## In2TaNbN4 [P-6m2], neutral In-on-Nb antisite, 32-atom cell
DFT-r2SCAN results
average outward movement of the atoms coordinating the defect site: 0.077 angstrom
largest displacement of a host atom: 0.078 angstrom